First-principles data

We ran SevenNet-l3i5 (machine-learned potential) on VMoC (P3m1) and found that its elastic constant C44 is 72.77 GPa and its ν_VRH is 0.341.
Measurements on undoped As2SSe2 (amorphous) find an optical gap of 1.94 eV. When a neutral Li interstitial in As2SSe2 (R-3m, #166) (35-atom cell) is calculated with OFR2, the calculated widest DOS gap near the Fermi level EF is 0.542 eV and the calculated highest occupied to lowest unoccupied eigenvalue gap is 0.000 eV.
We ran DFT (LDA) on a neutral Tl vacancy in TlGeF2Br (P-1, #2) (30-atom cell, from the pure elements) (remark: doubtful: it includes the strain energy of another functional's geometry) and found that its defect formation enthalpy ΔHf is 2.49 eV.
When the (110) surface of ScZr4N5 (I4/m, #87) (20.3 Å film) is calculated with DFT-HSE06, the calculated Eg is 0.00 eV.
When La2AgP2O (C2/m, #12) is calculated with DFT-PBEsol, the incompressibility is 88 GPa.
When a neutral Pt self-interstitial in La2Pt3NiAl4 (P-4m2, #115) (30-atom cell, from the pure elements) is calculated with DFT-r2SCAN, the defect formation enthalpy ΔHf is -0.95 eV.
We ran DFT-PBEsol on Li4Ba2Cd4SiGe3 (Cm, #8) and found that its D(E) averaged from about 0.4 eV below to about 0.4 eV above EF is 0.265 states/eV per atom and its energy of mixing ΔE_mix (reference states: Li2BaCd2Ge2 and Li2BaCd2Si2, both in space group R-3m) is 0.464 meV atom⁻¹.
When a sheet of PtTe2 (C2/m) (3 layers) is calculated with r2SCAN+D3(BJ), the D(E) averaged from about 0.2 eV below to about 0.2 eV above EF is 0.190 states/eV per atom.
When the (111) surface of L12 TiAl3 (4.6 Å film) is calculated with r2SCAN+rVV10 (remark: doubtful: the average over energy may be far from the value at the Fermi level itself, and can even change the other way), the D(E) averaged from about 0.2 eV below to about 0.2 eV above EF is 0.629 states/eV per atom.
When Zr2SiGeO8 (I-4m2) is calculated with DFT-HSE06, the calculated Eg is 6.53 eV.
When a neutral Co antisite on the Hf site in HfRh2Co (P4/mmm, #123) (32-atom cell) is calculated with PBEsol+DMFT, the largest long-lived d-shell local moment in the paramagnetic state is 1.510 μ_B and the maximum short-time (τ = 0) d-shell moment is 1.915 μ_B.
When Ti3SiN2 (P63/mmc) is calculated with DFT-HSE06, the D(E) averaged from about 0.4 eV below to about 0.4 eV above EF is 0.293 states/eV per atom.
We ran DFT-r2SCAN on the (010) surface of Cu2ZnSiO4 (C2/m) (7.0 Å film) and found that its surface formation energy is 0.87 J m⁻².
We ran DFT-PBEsol on Ti2Nb2In (C2/m, #12) and found that its ΘD (elastic) is 320.7 K.
We ran DFT-PBEsol on Al at the Hg position (site 2 of 4) in Hg8STe7 (Fmm2, #42) (1 in 16) (remark: doubtful) and found that its ΔE_sub is -0.28 eV.
We ran DFT-PBEsol on Cu substituting for Zn (site 2 of 2) in HZn2BO4 (P21) (1 in 8) and found that its ΔE_sub is 2.54 eV.